Calculated properties

ordered Ti0.5Hf0.5Ga0.5Al0.5 (space group No. 47) by r2SCAN => enthalpy of formation -0.45 eV atom⁻¹
AgHgPO4 (space group Pc) by HSE06 => calculated E_g 2.66 eV
Sn3Si6C (space group Imm2), at 2 GPa by HSE03 => volume per atom 21.2 A^3/atom
B2CaGa2O7 (space group No. 155), at a pressure of 2 GPa by r2SCAN => lowest zone-center optical phonon frequency (negative if imaginary) -80.13 cm^-1, ε_∞ (isotropic average) 2.588, direction-averaged n(0) 1.609, Δn (n_e − n_o) -0.044